DFT results

gaseous RuMeF3⁺, rearranged, cation of: trifluoro(methyl)ruthenium
functional: ωB97M-V//ωB97X-D3(BJ)
remark: a ground state's spin is unsure; spin-contaminated; lacks the spin-orbit correction
ground-state spin multiplicity (2S + 1): 2

dysprosium oxide (space group Ia-3, #206), N interstitial (N_i)
functional: HSE
remark: the guest may have taken a host atom's site
dNN(N–Dy) at q = -3: 2.14 Å

Hg3La (space group P63/mmc, #194), r2SCAN structure
functional: r2SCAN + SOC
⟨vF⟩: 4.82 ×10⁵ m/s

IGZO (space group P2/m, #10), Cr substituting for Ga (Cr_Ga), Ga and Zn ordered in rows, charge +1, spin 1, about Cs symmetry, nucleus: Cr with 5 O at 1.75 to 2.09 Å, part of the defect and with the most spin
functional: DD-PBE0 on HSE06 geometries
remark: transition-metal guests' couplings missed their lab check; the orbital term is left out, and may be large
⁵³Cr isotropic HFCC a_iso: 26.4 MHz
chromium-53 anisotropic hyperfine coupling T (A∥ = a_iso + 2T): -11.9 MHz

CaIrSn2 (space group Cmcm, #63), r2SCAN structure, axes a < c < b
functional: GGA-PBEsol
ballistic conductance per unit area across the (111) plane: 0.415 ×10¹⁵ S/m²

isolated system of one neutral carbon atom and one neutral germanium atom, lowest electronic state found, spin-unrestricted
functional: scalar-relativistic r2SCAN
excess of α over β electrons at an interatomic distance of 1.5 Å: 2

amorphous In-Ga-Zn-O (In:Ga:Zn = 2:1:3), In atom (neighbours O at 2.05, 2.12, 2.13, 2.17 and 2.22 Å; nearest metal Zn at 2.92 Å; 2.35 Å from the defect) at an O vacancy (charge +2; the missing O was bonded to 2 In and 1 Zn; nearest metals Zn at 2.1 Å, In at 2.2 Å, In at 2.3 Å, In at 3.3 Å and Zn at 3.5 Å)
functional: LAK on r2SCAN geometries
remark: such values missed their lab check, which had only other elements; a learned potential made the glass
nuclear quadrupole interaction constant C_Q(¹¹⁵In): 336 MHz
EFG asymmetry parameter η: 0.56

amorphous In-Ga-Zn-O (In:Ga:Zn = 4:2:3), Ga atom (bonded to 4 O; 3.61 Å from the defect) at an O vacancy holding two H (charge 0; as two H on metals; the missing O was bonded to 4 In; nearest metals In at 2.1 Å, In at 2.2 Å, In at 2.6 Å, In at 2.6 Å and In at 3.3 Å)
functional: HSE06 on r2SCAN geometries
remark: such values missed their lab check; a learned potential made the glass
C_Q(⁷¹Ga): -22.7 MHz

Rh2/Ru(0001), lowest form found, unreacted with the surface
functional: r2SCAN+rVV10
remark: this method missed its lab check
binding energy per atom relative to isolated adatoms (positive = bound): 0.15 eV
ΔE for detaching one adatom to infinite separation on the surface: 0.29 eV
per-atom energy with the bulk metal as zero: 0.73 eV
binding energy per atom relative to free atoms (positive = bound): 5.05 eV

an adatom of H on free-standing monolayer WS2 (2H) under 2% biaxial tension
functional: rev-vdW-DF2
remark: not checked against measurements
binding energy of the free neutral atom to the sheet (positive if bound): 0.59 eV

Al (space group Fm-3m), Pb on Al's site at the intrinsic stacking fault on (111), relative to its site in the bulk
functional: PBEsol on rescaled r2SCAN geometries (VASP)
remark: not checked against measurements
segregation energy in a hexagonally stacked layer 1.2 Å from the fault centre: -0.129 eV
relative energy of the site with local cubic stacking at a distance of 3.5 Å from the middle of the fault: -0.020 eV

aqueous cleavage of the Ge-O bond of Ge(OH)3-OSiH3 (a cluster model of SiGe's oxide) by HF2⁻ with NH4⁺, 3 further explicit waters, etchant at 1 mol/L, its parts already together, associative path
functional: ωB97M-V/C-PCM//B3LYP-D4
remark: this method missed its lab check; the change with temperature is unreliable; the vibrations don't confirm a saddle
log10 of the per-bond transition state theory rate in s⁻¹ at 80 °C with 1 M preformed etchant complex: 7.0

zinc blende GaN with Mg on 25% of the cation sites and Zr on 25% of the cation sites, stress-free, one quasi-random Ga24Mg12Zr12N48 cell
functional: HSE06 on r2SCAN+rVV10 geometries
remark: not checked against measurements
ΔE relative to wurtzite: 70.9 meV per formula unit

non-crystalline SiO2 carrying 4.1 OH per nm² of surface, F atom (bonded to Si of the surface; one of 2 alike) of reacted NF3 (split into FNO (with O from the slab, with no bond to the surface) and 2 × F (on Si)), coverage 0.69 per nm²
functional: HSE06 ΔSCF on r2SCAN+rVV10 geometries
remark: not checked against measurements; one small patch, and a learned potential made the glass; the surface is metastable, as it has a lower form; other products may be lower
EB(F 1s) − EB(F 1s, F bonded to N in NF3 gas): -2.12 eV

reactant complex of the gas-phase abstraction Ru(dmpd)2 + CH3 → Ru(CH3C(CH2)CHC(CH2)CH2)(dmpd) + CH4, doublet; dmpd: 2,4-dimethylpentadienyl
functional: PW6B95-D3(BJ)//ωB97X-D3(BJ)
remark: not checked against measurements
enthalpy relative to the separated reactants at 298 K: -3.3 kJ/mol

polar orthorhombic (Pca21) Hf0.5Zr0.5O2 with La on 3.12% of the cation sites and Ta on 3.12% of the cation sites, stress-free, one quasi-random Hf15Zr15LaTaO64 cell, uniform polarization reversal with oxygen crossing the cation planes, through Pbcm
functional: GGA-PBEsol
remark: not checked against measurements
energy barrier for polarization reversal: 145.8 meV per formula unit
energy of the switched state referenced to the as-built state, dopants staying on the same sites: 0.8 meV per formula unit
Ps along c (ΔP/2): 67.3 μC/cm2

the reactant complex of the gas-phase reaction Ru(tmm)(CO)2 + Si(OOH)(OSiH3)3 → RuH(OOSi(OSiH3)3)(tmm)(CO)2, singlet; second reactant: a molecular model of a hydroperoxide; surface modeled: silica; tmm: trimethylenemethane
functional: PW6B95-D3(BJ)//ωB97X-D3(BJ)
remark: not checked against measurements
enthalpy relative to the separated reactants at 298 K: -129.3 kJ/mol

adsorbed ClF3 on β-Si3N4(0001) with surface densities of 6.0 nm⁻² NH2 and 6.0 nm⁻² NH, coverage 0.67 per nm², reacted: split into F2Cl (unbound) and F (on N), 1 Cl-F bond opened
functional: HSE06-D3//r2SCAN+rVV10
remark: not checked against measurements; other products may be lower
ΔE_ads, reactive, from the gas phase (exothermic < 0): -1.98 eV

hydroxylated m-ZrO2(-111) slab carrying 4.5 bridging OH per nm², reaction O-H* + MoO2Cl2 → O-MoO2Cl* + HCl at a full inhibitor layer of acetic acid (bound by AcOH + OH* → C2H3O2* + H2O; 4.5 per nm²), less one molecule per cell,, 1.33 nm² cell, gas at 10 Pa
functional: transition-state theory on HSE06-D3(BJ)//r2SCAN+rVV10
remark: not checked against measurements; with estimated vibrations
Arrhenius activation energy of the reaction from the adsorbed state at 400 °C: 1.22 eV
log10 of the first-order rate constant for reaction of the adsorbed species, in s⁻¹, at 400 °C: 4.1
log10 γ (γ = reaction probability per collision) at 400 °C: 0.0

monoclinic (P21/c) Hf0.5Zr0.5O2 with Ga on 6.25% of the cation sites and Ta on 6.25% of the cation sites, stress-free, one quasi-random Hf14Zr14Ga2Ta2O64 cell
functional: r2SCAN+rVV10
remark: not checked against measurements
mean electronic dielectric constant: 4.76

TiCp(NMe2)3 adsorbed on hydroxylated α-Al2O3(0001), with 15.3 bridging OH per nm², coverage 0.73 per nm², intact
functional: rev-vdW-DF2//r2SCAN+rVV10
remark: not checked against measurements
adsorption energy (negative if bound): -0.84 eV

isolated system of one neutral rubidium atom and one neutral iridium atom, lowest electronic state found, relative to the separate atoms
functional: scalar-relativistic PBE0
remark: not checked against measurements; lacks spin-orbit coupling, which matters here
V(r = 1.8 Å): 3.830 eV
V(r = 2 Å): 0.869 eV
V(r = 2.2 Å): -0.621 eV
V(r = 2.4 Å): -1.289 eV

gaseous PtI4, name: platinum tetraiodide
functional: CCSD(T)//ωB97X-D3(BJ)
remark: not checked against measurements; includes a large, rough spin-orbit shift
VIE: 8.50 eV

non-crystalline Al2O3 on (11-20)-oriented ZnO, O atom (bonded to 1 Al at 1.81 Å and 3 Zn at 2.01 to 2.11 Å; 0.5 Å into the ZnO from the interface) in a stack
functional: PBEsol ΔSCF on HSE06 geometries
remark: atoms' shifts narrowly missed their lab check; one small model of the interface
core-level shift (CLS) of O 1s from its mean binding energy at interior sites of the ZnO: 0.54 eV
initial-state O 1s CLS (vs. ZnO interior average): 0.22 eV
O 1s final-state shift vs. the mean BE inside the ZnO layer: 0.32 eV